Simulation summary

When MgSe (phase not stated) is measured, the density is 4.21 g/cm³ and the cohesive energy is 662 kJ/mol, or 3.43 eV per atom (heats of formation). DFT-r2SCAN gives MgSe in P42/mnm, tetragonal a density ρ of 3.14 g/cc, a decomposition energy ΔE_d (compound minus competing phases) of 30 meV per atom and an atomisation energy per atom of 3.57 eV per atom.
DFT-r2SCAN gives CaFe4Si2 in P42/mnm, tetragonal a density ρ of 5.22 g/cc, a decomposition energy ΔE_d (compound minus competing phases) of 113 meV per atom, an atomisation energy per atom of 4.49 eV per atom and a DOS at E_F of 0.52 per eV per atom.
DFT-r2SCAN predicts that Ca3CuGa2P3S in R-3m, rhombohedral has a density ρ of 3.60 g/cc, a decomposition energy ΔE_d (compound minus competing phases) of 13 meV per atom, an atomisation energy per atom of 4.08 eV per atom and a DOS at E_F of 0.03 per eV per atom.
In experiments on PtCu (hongshiite, R-3m), the density is 15.75 g/cm³. DFT-r2SCAN predicts that PtCu in Fd-3m has a density ρ of 15.69 g/cc, a decomposition energy ΔE_d (compound minus competing phases) of 20 meV per atom, an atomisation energy per atom of 4.94 eV per atom and a DOS at E_F of 0.55 per eV per atom.
DFT-r2SCAN gives MgSeSiSr4Te2 in P63/mmc, hexagonal a density ρ of 4.18 g/cc, a decomposition energy ΔE_d (compound minus competing phases) of 42 meV per atom and an atomisation energy per atom of 3.84 eV per atom.
DFT-r2SCAN gives Y7ScO12 in C2/c a density ρ of 4.91 g/cc, a decomposition energy ΔE_d (compound minus competing phases) of 14 meV per atom and an atomisation energy per atom of 7.21 eV per atom.
In experiments on F2Mg (P42/mnm), the density is 3.127 g/cm³ (298 K) and the cohesive energy is 5.08 eV per atom. r2SCAN+rVV10 gives F2Mg in Pnma, orthorhombic a density ρ of 3.05 g/cc, a decomposition energy ΔE_d (compound minus competing phases) of 65 meV per atom and an atomisation energy per atom of 5.00 eV per atom.
DFT-r2SCAN gives Ba2LaIn4B4N4 in P3m1 a density ρ of 5.03 g/cc, an atomisation energy per atom of 5.06 eV per atom and a DOS at E_F of 0.24 per eV per atom.